Calculated properties

According to transition-state theory on r²SCAN+rVV10, the reaction [C6H5N]H* + Ru(EtCp)(NC4H4) → [C6H5N]Ru(NC4H4)* + EtCpH (Ru(EtCp)(NC4H4) = (ethylcyclopentadienyl)(pyrrolyl)ruthenium) at a full inhibitor layer of aniline (bound by aniline → C6H6N* + ½ H2; 4.5 per nm²), less one molecule per cell, on bare TiN(100) surface (surface cell area 1.78 nm², p = 10 Pa) (remark: not checked against measurements; from a constrained structure, not a true saddle; the final products' energy is unknown; with estimated vibrations) has a log10 of the net rate per site in s⁻¹ at 150 °C, for this reaction in the absence of competing ones of -31.4, a log10 of the net rate per site in s⁻¹ at 250 °C, for this reaction in the absence of competing ones of -25.6 and a log10 of the net rate per site in s⁻¹ at 350 °C, for this reaction in the absence of competing ones of -21.6.